DFT results

t-Te, Kᵢ center | DD-RSH-CAM | dNN(K–Te) at q = +1 3.11 angstrom
rhombohedral Bi₂Te₃ (space group R3̄m, no. 166), Kᵢ center | r2SCAN+rVV10 | dNN(K–Te) at q = +1 3.13 angstrom